Simulation summary

Task: estimate the r²SCAN result for Bi6PuO12 in No. 148.
Answer: net moment 0.00 μB per atom

Task: estimate the HSE06+D3 result for OsW7S16 in No. 8.
Answer: net moment 0.00 μB per atom

Q: What does r²SCAN give for Ca2Ni3Ga5 in Ibam (remark: the magnetic order is undecided)?
A: The net moment is 0.01 μB per atom.

Q: What does r²SCAN give for delta-Ce11O20 (remark: the magnetic order is undecided)?
A: The net moment is 0.13 μB per atom.

Task: estimate the r²SCAN+rVV10 result for Cd(HF2)2 in No. 70.
Answer: net moment 0.00 μB per atom

Task: estimate the r²SCAN result for La2Pd2O7 in Fd-3m.
Answer: net moment 0.00 μB per atom

Q: What does r²SCAN give for AgIn8(PF6)7F6 in No. 1?
A: The net moment is 0.00 μB per atom.

Q: What does r²SCAN give for Zr2Co2Pb in No. 65?
A: The net moment is 0.00 μB per atom.